First-principles data

| compound | symmetry | case | method | mean Mg–C distance (defect Mg to 4 C neighbours) [Å] |
|---|---|---|---|---|
| 4H-carborundum | P6₃mc, #186 | (Mg_Si–Ti_Si) defect complex, polytype 4H, defect charge -1, local symmetry C1 | HSE06 at r2SCAN's lattice | 2.096 |